DFT results

In2GaAlO6 in No. 146 by DFT (PBE) → calculated widest gap near the Fermi level 1.960 eV, calculated gap between filled and empty levels 1.960 eV
PdAuIn8 in No. 21 by DFT (PBE) → density 8.052 g/cm³, mean distance to the nearest neighbour 2.824 Å, lattice constant a 6.415 Å, lattice constant b 12.20 Å, lattice constant c 6.442 Å, mean distance from Au to its 8 nearest neighbours 2.894 Å
NbWS2Se2 in No. 156, neutral W vacancy defect (VW), 24 atoms per supercell by PBE+D3(BJ) → mean outward shift of the defect site's first shell of neighbours 0.015 Å, largest shift of a host atom 0.112 Å
BaNbS3 in No. 194, Zr at the Nb position (ZrNb), 1/6 substitution by r2SCAN meta-GGA → substitution energy -1.90 eV
ZrCo2 in No. 227, neutral Co on the Zr site (CoZr), 24 atoms per supercell by DFT (PBEsol) (remark: doubtful) → density of states within about 0.4 eV of the Fermi level 1.368 states/eV per atom, net spin moment of the cell 8.714 μB
Si2CGe in No. 122 by r2SCAN+D3(BJ) → shear modulus (Hill average) 108.8 GPa, Young's modulus (Hill average) 259.4 GPa, elastic constant C11 251.1 GPa, elastic constant C12 81.31 GPa, elastic constant C13 91.16 GPa, elastic constant C33 233.3 GPa
SnO in No. 31, sheet, layer number N = 1 by SCAN (remark: doubtful) → mean electron effective mass 0.53 electron masses
MoPtNi (100) surface in No. 44, 4.0 Å slab by DFT-LDA → density of states within about 0.2 eV of the Fermi level 1.234 states/eV per atom
WMoTeS3 in No. 156 by LAK → calculated band gap 0.49 eV
InGaSe2 in No. 186, Br at the Se position (BrSe) (next to 3 Ga), 25% Br-doped, under -1.5% (0001) epitaxial strain by PBE+D3(BJ) → lattice constant a 3.832 Å, lattice constant c 16.63 Å, mean distance from the doped site to its 3 nearest neighbours 2.783 Å, change in volume per atom 0.567 %
tetragonal WSi2 in I4/mmm, (110) surface, 11.4 Å film by DFT (PBE) → work function 4.29 eV [expt.: WSi2 (I4/mmm): work function = 4.62 eV]
Sn3SiGe4 in No. 156, Sb at the Si position (SbSi), 1/4 substitution by r2SCAN meta-GGA (remark: doubtful: it includes the strain energy of another functional's geometry) → substitution energy 0.03 eV
BaCd3O4 in Pm-3m by DFT (PBE) → shear modulus (Hill average) 36.54 GPa, Young's modulus (Hill average) 97.31 GPa, Poisson's ratio (Hill average) 0.331, longitudinal speed of sound in a polycrystal 4.565 km/s, transverse speed of sound in a polycrystal 2.292 km/s, elastic Debye temperature 303.3 K
TaMoN2 in P-3m1 by DFT (PBE) (remark: without LO-TO splitting) → highest zone-center phonon frequency 576 cm⁻¹
TiMoC in P3m1, (11-20) surface, 4.5 Å film by DFT (PBE) → density of states within about 0.2 eV of the Fermi level 0.846 states/eV per atom
fcc Ti, neutral interstitial H atom (H(i)), 36-atom cell, chemical potentials of the pure elements by r2SCAN meta-GGA → formation energy -0.81 eV
Mo3WSe8, sheet by DFT-LDA (remark: doubtful: it includes the strain energy of another functional's geometry) → energy of mixing from MoSe2 and WSe2 as such sheets -1.205 meV/atom
MnZn5Se6 in No. 25, Te at the Se position (TeSe) (site 4 of 4), 1/12 substitution by optB88-vdW+U → net spin moment of the cell 9.998 μB, largest spin moment on one atom 4.511 μB
SnSiGe2 in R3m, (11-20) surface, 8.2 Å film, hydrogen-capped by PET-MAD-S 1.6 (machine-learned potential) → surface energy relative to the bulk and H2 molecules 0.328 J/m²
SnSiO4 in No. 65 by DFT (PBEsol) → volume 10.0 Å³ per atom
HfZrN2 in No. 123, C at the N position (CN) (next to 2 Hf and 4 Zr), 1/16 substitution by PET-OMat-S (machine-learned potential) → substitution energy 1.40 eV
alpha-cristobalite-like CO2 (001) surface, 9.9 Å slab by DFT (PBE) → electron affinity 3.58 eV
RhCo in No. 187 by PET-OMat-S (machine-learned potential) (remark: without LO-TO splitting) → highest zone-center phonon frequency 256 cm⁻¹
ZnSnO3 in R32, neutral Sn vacancy, 40-atom cell, from the pure elements by DFT (PBEsol) → formation energy 9.84 eV
LaNiBP (100) surface in No. 129, 10.1 Å slab by DFT (PBEsol) → density of states within about 0.2 eV of the Fermi level 0.434 states/eV per atom
AgCuAl in P3m1 by DFT (PBEsol) → lattice constant a 2.810 Å, lattice constant c 6.409 Å
MgCdZnO3 in No. 8 by SevenNet-l3i5+D3(BJ) (machine-learned potential) → bulk modulus 116 GPa
RuMnO4 in Cmmm by DFT (PBEsol) (remark: doubtful) → volume 9.7 Å³ per atom
Sn4S7Te in No. 160, neutral Sn interstitial (Sn(i)), 24-atom cell, chemical potentials of the pure elements by SevenNet-0 (machine-learned potential) → formation energy -0.03 eV
In2SeS in No. 164 by PBE+D3(BJ) → bulk modulus 30 GPa
Lu4S5O in No. 5, As at the S position (AsS) (site 3 of 3), 5% As doping by r2SCAN meta-GGA → net spin moment of the cell 1 μB, largest spin moment on one atom 0.392 μB
Cd2I3Cl in No. 166, sheet, number of layers: 2 by PBE+D3(BJ) → electron affinity 4.20 eV